Calculations on the (101̄0) face of Zn₄Au₃Rh₂ (P3̄m1, #164) (11.1 Å thick) with r2SCAN meta-GGA yield a density of states within about 0.2 eV of the Fermi level of 0.369 states/eV per atom. Calculations on the (101̄0) face of InMg₅ (R32, #155) (4.7 Å thick) with WC yield a density of states within about 0.2 eV of the Fermi level of 0.594 states/eV per atom. With r2SCAN meta-GGA, we obtain for La2RuAlO6 (R-3) a density of states within about 0.2 eV of the Fermi level of 0.425 states/eV per atom, a spin polarisation near the Fermi level of -99.84 % and a largest spin moment on one atom of 0.647 μB. With SOGGA, we obtain for RhCa₂ (I4/mcm, #140) a density of states within about 0.2 eV of the Fermi level of 0.589 states/eV per atom. Calculations on the (110) surface of LaIrAl2 (Cmcm) (7.8 Å film) with EV93 yield a density of states within about 0.2 eV of the Fermi level of 0.728 states/eV per atom. Calculations on the (112̄0) face of Co₃Ru (P6̄m2, #187) (5.1 Å thick) with HISS yield a density of states within about 0.2 eV of the Fermi level of 0.216 states/eV per atom, a spin polarisation near the Fermi level of -9.95 % and a largest spin moment on one atom of 2.085 μB. Calculations on Ta2Co3Au2 (R-3m) with BEEF-vdW yield a density of states within about 0.2 eV of the Fermi level of 0.791 states/eV per atom. Calculations on the (110) face of Sn₂Rh (Fm3̄m, #225) (11.2 Å thick) with r2SCAN meta-GGA (remark: doubtful) yield a density of states within about 0.2 eV of the Fermi level of 0.469 states/eV per atom.